compound & space group & system & method & remark & result \\
\hline
MgAl$_{2}$Se$_{4}$ & - & In$_{\mathrm{Al}}$ defect in a sheet, site fraction 1/8 & GGA-PBEsol & - & substitution energy E$_{sub}$ 0.79 eV \\
YTaIr$_{2}$Sb$_{2}$(110) surface & Pmn2$_{1}$ & thickness t = 12.0 Å & HSE & - & E$_{vac}$ − E$_{VBM}$ 4.00 eV \\
NaInGe2O6 & C2/c & N substituting for O (2-fold site), 1 in 24 & GGA-PBEsol & - & substitution energy E$_{sub}$ 4.65 eV \\
V3Se2S2 & Cm & - & SCAN & doubtful: the cells may be in different spin or electronic states, so their differences needn't come from the stated change & density of states N(E) averaged over approximately E$_{F}$ ± 0.4 eV 0.384 states/eV per atom; near-E$_{F}$ spin polarization 29.91 %; maximum local spin moment 1.972 Bohr magnetons \\
BaIrRhP$_{2}$ & I$\bar{4}$m2 & neutral V$_{\mathrm{Ir}}$ defect, supercell size: 25 atoms, reference: pure elements & HSE & doubtful: it includes the strain energy of another functional's geometry & formation energy E$_{f}$ 1.99 eV \\
ZrAg$_{5}$(110) surface & C2/m & thickness t = 11.0 Å & GGA-PBEsol & - & work function Φ 4.27 eV \\
BaCu$_{4}$P$_{2}$(110) surface & C2/m & thickness t = 3.8 Å & MS0 & - & density of states N(E) averaged over approximately E$_{F}$ ± 0.2 eV 0.230 states/eV per atom \\
CaSc4Se5 & C2/m & - & r²SCAN & - & density of states N(E) averaged over approximately E$_{F}$ ± 0.4 eV 0.466 states/eV per atom \\